Calculated properties

Task: estimate the r2SCAN result for In2CuLiTe4 (I-42m, no. 121).
Answer: lowest Γ-point phonon frequency excluding acoustic modes (imaginary reported as negative) 47.11 cm^-1

Task: estimate the bond-order (force field) result for ZnCdTe2 (Pmm2, no. 25) (-2% biaxial strain in the (001) plane).
Answer: lowest Γ-point phonon frequency excluding acoustic modes (imaginary reported as negative) 34.54 cm^-1

Task: estimate the r2SCAN result for Eu2HfZrP4 (P2/m) (remark: not the ground state).
Answer: lowest Γ-point phonon frequency excluding acoustic modes (imaginary reported as negative) 92.73 cm^-1

Q: What does PBEsol give for Zn2AgAu2La (P-3m1, no. 164)?
A: The lowest Γ-point phonon frequency excluding acoustic modes (imaginary reported as negative) is 59.01 cm^-1, the basal-plane resistivity due to electron-phonon scattering at 300 K is 20.54 μΩ·cm, the c-axis electron-phonon resistivity at 300 K is 43.69 μΩ·cm, the electron-phonon coupling strength λ is 0.630 and the mean free path of electrons at 300 K is 5.722 nm.

Task: estimate the PBEsol result for RhTi2N (R-3m, no. 166).
Answer: lowest Γ-point phonon frequency excluding acoustic modes (imaginary reported as negative) 111.4 cm^-1, basal-plane resistivity due to electron-phonon scattering at 300 K 25.09 μΩ·cm, c-axis electron-phonon resistivity at 300 K 59.02 μΩ·cm, electron-phonon coupling strength λ 0.586 and mean free path of electrons at 300 K 3.118 nm

Q: What does SevenNet-0 (machine-learned potential) give for RhCu2Ga (P4/mmm) (+3% uniaxial strain along [110], other dimensions held)?
A: The lowest Γ-point phonon frequency excluding acoustic modes (imaginary reported as negative) is 96.86 cm^-1.

Task: estimate the HSE06+D3(BJ) result for SnGaAlI6 (R3, no. 146) (-0.5% uniaxial strain along [1-100]).
Answer: lowest Γ-point phonon frequency excluding acoustic modes (imaginary reported as negative) 24.66 cm^-1

Q: What does PET-OMAD-S (machine-learned potential) give for Pd7V (I4/mmm, no. 139) (-1% uniaxial strain along [110])?
A: The lowest Γ-point phonon frequency excluding acoustic modes (imaginary reported as negative) is 105.8 cm^-1.